Calculated properties

| compound | symmetry | functional | formation energy ΔE$_{cp}$ relative to the most competing phases [meV per atom] |
|---|---|---|---|
| LiMnGe2O6 | Pmna | r2SCAN+U+rVV10 | 58 |
| F5RbTi | P21 | r2SCAN+U | -6 |
| InPaO$_4$ | C2/c, no. 15 | r2SCAN+rVV10 | -4 |
| Be$_{16}$Al$_2$Si$_2$C$_{11}$ | P$\bar{3}$m1, no. 164 | r2SCAN meta-GGA | 17 |
| NiMn$_2$(BO$_3$)$_2$ | P2$_1$2$_1$2, no. 18 | r2SCAN+U | 28 |
| Ce(CO$_3$)F | P$\bar{6}$2m, no. 189 | r2SCAN meta-GGA | 22 |
| Lu(OH)3 | Cc | r2SCAN+D4 | 18 |
| (PBrCl2)(POBr3) | P-1 | r2SCAN+D4 | 24 |